gaseous PEt2, name: diethylphosphorus / G0W0@ωB97X-D3(BJ)//ωB97X-D3(BJ) (remark: not checked against measurements) / ionisation energy of occupied level 1, counted from the highest, degenerate levels grouped: 8.2 eV / ionisation energy of occupied level 2, counted from the highest, degenerate levels grouped: 9.4 eV / ionisation energy of occupied level 3, counted from the highest, degenerate levels grouped: 9.8 eV / ionisation energy of occupied level 4, counted from the highest, degenerate levels grouped: 11.1 eV / ionisation energy of occupied level 5, counted from the highest, degenerate levels grouped: 12.6 eV / ionisation energy of occupied level 6, counted from the highest, degenerate levels grouped: 12.9 eV
gaseous CBrI2, name: bromodiiodomethyl radical / G0W0@ωB97X-D3(BJ)//ωB97X-D3(BJ) (remark: not checked against measurements) / ionisation energy of occupied level 1, counted from the highest, degenerate levels grouped: 8.0 eV / ionisation energy of occupied level 2, counted from the highest, degenerate levels grouped: 9.7 eV / ionisation energy of occupied level 3, counted from the highest, degenerate levels grouped: 10.0 eV / ionisation energy of occupied level 4, counted from the highest, degenerate levels grouped: 10.4 eV / ionisation energy of occupied level 5, counted from the highest, degenerate levels grouped: 10.5 eV / ionisation energy of occupied level 6, counted from the highest, degenerate levels grouped: 11.0 eV
gaseous GaFI, name: fluoroiodogallium / G0W0@ωB97X-D3(BJ)//ωB97X-D3(BJ) (remark: not checked against measurements) / ionisation energy of occupied level 1, counted from the highest, degenerate levels grouped: 9.1 eV / ionisation energy of occupied level 2, counted from the highest, degenerate levels grouped: 10.4 eV / ionisation energy of occupied level 3, counted from the highest, degenerate levels grouped: 10.5 eV / ionisation energy of occupied level 4, counted from the highest, degenerate levels grouped: 12.2 eV / ionisation energy of occupied level 5, counted from the highest, degenerate levels grouped: 13.0 eV / ionisation energy of occupied level 6, counted from the highest, degenerate levels grouped: 14.2 eV